First-principles data

At the DFT (PBEsol) level, ordered NaIn<sub>0.5</sub>Al<sub>0.5</sub>Te<sub>2</sub> (I-4, tetragonal) shows a ΔH<sub>f</sub> of -0.57 eV per atom.